Calculated properties

Calculations on GeHg2Se4 (#82) with perturbation theory for the dielectric response (r2SCAN) yield an electronic permittivity behind the polarons of 9.43.

Calculations on Be2AlTe2Cl3 (C2) with perturbation theory for the dielectric response (r2SCAN) yield an electronic permittivity behind the polarons of 4.07.

With r²SCAN, we obtain for MgN2Zr (#141) an electronic permittivity behind the polarons of 8.04 and a static permittivity behind the polarons of 51.2.

With perturbation theory for the dielectric response (r2SCAN), we obtain for CsF3Ge (#160) an electronic permittivity behind the polarons of 2.54.

Calculations on BiBrI2 (#12) with perturbation theory for the dielectric response (r2SCAN) yield an electronic permittivity behind the polarons of 6.11.

Calculations on BP2Rb3 (#15) with perturbation theory for the dielectric response (r2SCAN) yield an electronic permittivity behind the polarons of 4.02.